Sr2ZrTiO6 in P4/mmm, at 5 GPa by PBE => lowest optical phonon frequency at Γ (imaginary shown as negative) -232.7 1/cm
tetragonal InSi₂TaO₈ in I-4m2, No. 119 by MACE-MPA-0 (machine-learned potential) => lowest optical phonon frequency at Γ (imaginary shown as negative) 132.6 1/cm